Computed values

| Compound | Space group | Functional | Remark | ΔH_mix from the I4/mmm end members In and Ag [meV per atom] |
|---|---|---|---|---|
| InAg | P4/mmm, no. 123 | SevenNet-0 (machine-learned potential) | doubtful: it relaxed to a cell whose proportions differ from the given one's by over 8% | -2.841 |